Within r²SCAN, an O atom (bonded to 3 In and 1 Ga; 3.01 Å from the defect) at an O vacancy (charge +2; the missing O was bonded to 1 Ga and 2 Zn; nearest metals Ga at 2.0 Å, Zn at 2.1 Å, Zn at 2.7 Å, Ga at 3.1 Å and Ga at 3.1 Å) in non-crystalline InGaZnO4 formed by cooling at 3 kelvin per picosecond (remark: such values missed their lab check; a learned potential made the glass; the structure isn't a minimum in HSE06; includes a lasting rearrangement of the glass) is found to have a quadrupole coupling C_Q of ¹⁷O of -2.22 MHz and a field-gradient asymmetry η of 0.72.